Formula & Space group & Functional & Result \\
\hline
VMoSSe₃ & P3m1, No. 156 & DFT (PBEsol) & magnetization M 0.11 μB/atom \\
SnGe2S2O4 & P1 & SevenNet-l3i5 (machine-learned potential) & heat of formation -1.10 eV per atom \\